Calculated properties

Calculations on a 2D sheet of α-OSn (2 layers) with PBE+rVV10L yield an E_vac − E_CBM of 3.57 eV. Experiment gives OSn (P4/nmm) an electron affinity of 3.8 eV (printed film about 4 nm thick, UPS). With WC, we obtain for the (100) surface of Ga2AlAsSb2 (space group Imm2) (6.4 Å film) an E_vac − E_CBM of 4.61 eV. With SCAN, we obtain for the (11-20) surface of GaAl2As3 (space group P3m1) (10.1 Å film) an E_vac − E_CBM of 4.36 eV. With PBE, we obtain for a 2D sheet of Se6Sn2Zr an E_vac − E_CBM of 5.49 eV. With optB88-vdW, we obtain for CaCuP(11-20) surface (space group P63/mmc, #194) (4.0 Å film) an E_vac − E_CBM of 2.60 eV. With PBEsol+D3(BJ), we obtain for α-Ga2O3(0001) surface (6.8 Å film) an E_vac − E_CBM of 4.48 eV. In experiments on Ga2O3 (C2/m), the electron affinity is 4 eV. With WC, we obtain for AlGaInP3(0 1 0) surface (space group Cm, #8) (4.0 Å film) an E_vac − E_CBM of 3.53 eV. With HSE06@PBE, we obtain for the (100) surface of Te8S (space group C2) (3.7 Å film) an E_vac − E_CBM of 3.67 eV. With PBE, we obtain for the (100) surface of Al3As2Sb (space group Imm2) (8.3 Å film) an E_vac − E_CBM of 4.00 eV. With PBE, we obtain for GaN3Sc2(10-10) surface (space group P-3m1, #164) (5.4 Å film) an E_vac − E_CBM of 3.20 eV. With PBE+D3(BJ), we obtain for a 2D sheet of GaTe (space group R3m, #160) (3 layers) (remark: doubtful) an E_vac − E_CBM of 4.12 eV. With r²SCAN, we obtain for a 2D sheet of ordered Bi2Te2.5S0.5 (remark: doubtful) an E_vac − E_CBM of 4.36 eV.